Task: estimate the r2SCAN + spin-orbit coupling + Boltzmann transport with a constant relaxation time result for Ca2MgPd2 [Immm] (r2SCAN structure, axes a < b < c) (remark: the same calculation in r2SCAN missed its lab check on Hall coefficients for a constant mean free path; the mean Hall coefficient's sign depends on the scattering that is assumed).
Answer: ordinary R$_H$ (B ∥ a, B → 0, 295 K) 0.052 ×10⁻¹⁰ m³/C, ordinary low-field Hall coefficient R$_H$ for B ∥ b at 295 K (negative for electrons) -0.712 ×10⁻¹⁰ m³/C, low-field ordinary R$_H$ (295 K, H ∥ c) 0.058 ×10⁻¹⁰ m³/C and direction-averaged ordinary low-field Hall coefficient R$_H$ at 295 K (negative for electrons) -0.201 ×10⁻¹⁰ m³/C